Simulation summary

r2SCAN with HSE06 band edges predicts that Ta on InAs(110) (remark: this method failed a lab check: a barrier's change between two contacts on one III–V crystal; this method failed a lab check: a barrier's change between two nitrides or other such compounds on Si or Ge) has an electron Schottky barrier of -0.23 eV and a hole Schottky barrier of 0.48 eV.
r2SCAN+rVV10 gives monolayer Mo0.25W0.75Te2 stacked on monolayer ZrS2 (remark: unreliable, as it has next to no gap) an areal binding energy of 15.91 meV/Å², an interlayer distance d of 3.589 Å and an interface dipole of -0.298 eV.
r2SCAN+rVV10 with HSE06 band edges gives a TaSb2(20-1) contact on hexagonal BN(0001) (remark: this method failed a lab check: a barrier's change between two metals on one substrate) an electron Schottky barrier of 3.54 eV and a hole Schottky barrier of 1.98 eV.
r2SCAN+rVV10 gives a BaSnO3(110)/CaPtO3(110) stack a work of separation W_sep of 2.49 J/m², a smallest cross-interface atomic separation of 2.01 Å and an interface dipole of -0.25 eV.
HSE06 with spin–orbit coupling gives In0.8125Ga0.1875P/In0.4375Al0.5625As, (001) orientation, at the in-plane lattice constant of InP a CBO (In0.4375Al0.5625As − In0.8125Ga0.1875P) of 0.247 eV, a VBO (In0.8125Ga0.1875P − In0.4375Al0.5625As) of -0.087 eV, a theoretical band gap of In0.8125Ga0.1875P of 1.368 eV and a theoretical band gap of In0.4375Al0.5625As of 1.528 eV.
r²SCAN gives a film of TaC on 6H-SiC(0001) an energy per unit interface area of 1.89 J/m².
r2SCAN+rVV10 with HSE06 band edges predicts that Cu3Au(111) on an AlF3(11−20) (rhombohedral trifluoride structure) substrate has an electron Schottky barrier of 1.94 eV.
r²SCAN gives a NbPt electrode on amorphous ZrO2 (remark: a learned potential made the glass; this method failed a lab check: effective work function on HfO₂) an EWF of 4.144 eV.
r2SCAN+rVV10 with HSE06 band edges gives Rh(001) on a ThO2(111) (fluorite structure) substrate an electron Schottky barrier of 2.91 eV.
r2SCAN+rVV10 gives the WSi2(110)/1L-PtSe2 junction an unrelaxed work of adhesion of 1.213 J/m², a monolayer–substrate separation of 2.581 Å, a WF of the contact of 4.266 eV and a vacuum level (VL) shift due to the added sheet of 0.624 eV.
r2SCAN+rVV10 predicts that a PrH2(110)/PbS(100) stack (remark: this method failed a lab check: work of separation) has a work of separation W_sep of 1.25 J/m².
r2SCAN+rVV10 gives a Cu2GeTe3(010)/MgCu2(110) stack a work of separation W_sep of 1.59 J/m², a smallest cross-interface atomic separation of 2.39 Å and a contact potential Vc of 0.49 eV.